At the HSE level, an O vacancy holding one H (charge 0; as H on metal; the missing O was bonded to 2 In, 1 Ga and 1 Zn; nearest metals Zn at 1.9 Å, Ga at 1.9 Å, In at 2.0 Å, In at 2.4 Å and Zn at 3.2 Å) in non-crystalline InGaZnO₄ formed by cooling at 3 kelvin per picosecond (remark: not checked against measurements; a learned potential made the glass; it may ionize in a larger cell) shows an energy relative to the mean of the two neighbouring charge states (positive if this form is never stable) of 0.65 eV.